First-principles data

TM predicts that orthorhombic bromine(V) fluoride (BrF5) [No. 36] (at 3 GPa) has a calculated E_gap of 3.60 eV.

HSEsol predicts that monoclinic CaPAs [No. 11] has a calculated E_gap of 0.00 eV.

LAK gives orthorhombic LaYGa2 [No. 38] an atomic volume of 27.3 Å^3/atom.

GGA-PBEsol gives tetragonal Na2CdOTe [No. 123] a B_0 of 52 GPa.

r²SCAN predicts that monoclinic Zr6InGa2N3 [No. 12] (remark: without LO-TO splitting) has an ω_max(Γ) of 515 cm^-1.

HSE06 gives AgZnInSe3 [P1] a calculated E_gap of 0.96 eV.

GGA-PBEsol predicts that triclinic LaLu5WO12 [No. 1] has a Debye temperature from elastic wave velocities of 368.2 K.

HSE06 predicts that trigonal LaGa3Al2 [No. 164] (remark: doubtful: it includes the strain energy of another functional's geometry) has an E_form of -0.42 eV/atom.

SCAN+rVV10 gives YGaAlN3 [P63mc] (on the lattice of ScGaAlN3) a calculated E_gap of 2.59 eV.

r2SCAN+rVV10 predicts that Zn4TeS3 [Pm] has a harmonic mean of the directional hole effective masses of 0.355 m₀.

HSE12s+SOC gives tetragonal HfNb2CN2 [No. 107] a calculated E_gap of 0.00 eV.

PET-OMat-S (machine-learned potential) predicts that tetragonal SrMoSe4 [No. 88] has an E_form of -0.77 eV/atom.